Q: What does r²SCAN give for ZrNbGa₆ (space group P4/mmm, #123)?
A: The unscreened Drude plasma energy is 3.41 eV, the minimum Drude plasma frequency over polarization directions is 3.06 eV, the lowest plasmon frequency is 15.67 eV, the solar absorptance αs (opaque) is 47 %, the light transmittance τv of a 10 nm layer is 15 % and the hyperbolic bandwidth is 0.00 eV.

Task: estimate the r²SCAN result for Ca3Pt2Zn4 (space group C2/m).
Answer: ΔHf -0.6 eV per atom

Q: What does r²SCAN give for Ba2Ni2CuN2 (space group Cmce)?
A: The mean Bader atomic volume of barium is 27.9 Å3, the mean Bader atomic volume of nickel is 18.9 Å3, the mean Bader atomic volume of copper is 19.1 Å3 and the mean Bader atomic volume of nitrogen is 12.5 Å3.

Task: estimate the r²SCAN+rVV10 result for MnTa2S6 (space group C2/m).
Answer: elastic stiffness constant C44 41.1 GPa, elastic stiffness constant C55 15.9 GPa, elastic stiffness constant C66 11.5 GPa, elastic stiffness constant C15 3.6 GPa, elastic stiffness constant C25 2.3 GPa and elastic stiffness constant C35 18.3 GPa

Q: What does r²SCAN+rVV10 give for BaLaGaS4 (space group P21/m) (remark: elastically unstable)?
A: The D_calc is 4.39 g/cm3.

Q: What does r²SCAN give for Sc₂ZrPd₅ (space group Pbam, #55)?
A: The average volume per atom is 17 Å^3/atom.

Task: estimate the r²SCAN result for DyNiC₂ (space group Amm2, #38).
Answer: shear modulus 107 GPa, E-modulus 265 GPa, Poisson coefficient 0.24, D_calc 8.48 g/cm3, bulk modulus 162 GPa and universal elastic anisotropy index 0.37

Task: estimate the r²SCAN result for NaAu₂Ga₄ (space group Pnma, #62).
Answer: interband part of Im ε(ω) at a photon energy of 3 eV 13 and interband part of Im ε(ω) at a photon energy of 5 eV 4.0